Simulation summary

## ferroelectric orthorhombic HfO2, Ta_Hf-H_i associate, charge -1, spin 1/2, about C1 symmetry, nucleus: O with 2 Hf at 2.05 to 2.11 Å, 1 Ta at 2.06 Å and 1 H at 2.28 Å, 2.06 Å from the atom with the most spin
HSE06 hybrid DFT results
remark: the electron may be partly the host's own
principal ¹⁷O hyperfine value (smallest in size): 3.69 MHz
principal ¹⁷O hyperfine value (middle in size): 4.80 MHz
principal ¹⁷O hyperfine value (largest in size): -14.1 MHz
core-polarization part of the isotropic ¹⁷O hyperfine coupling: 3.33 MHz

## α-Al2O3 (R-3c), point defect Co_i, charge 0, spin 1/2, about C1 symmetry, nucleus: O with 4 Al at 1.84 to 1.94 Å, 2.53 Å from the atom with the most spin
HSE06 hybrid DFT results
remark: this charge is never the stable one
principal ¹⁷O hyperfine value (smallest in size): 42.3 MHz
principal ¹⁷O hyperfine value (middle in size): 42.6 MHz
principal ¹⁷O hyperfine value (largest in size): 52.4 MHz
core-polarization part of the isotropic ¹⁷O hyperfine coupling: -2.53 MHz

## monoclinic ZrO2 (P21/c), C on O's site next to Hf on Zr's site, charge +3, spin 1/2, on the O site with 3 Zr at a mean 2.09 Å, about C1 symmetry, nucleus: O with 4 Zr at 2.10 to 2.32 Å, 4.22 Å from the atom with the most spin
HSE06 hybrid DFT results
principal ¹⁷O hyperfine value (smallest in size): -4.85 MHz
principal ¹⁷O hyperfine value (middle in size): -4.93 MHz
principal ¹⁷O hyperfine value (largest in size): -11.4 MHz
core-polarization part of the isotropic ¹⁷O hyperfine coupling: 1.58 MHz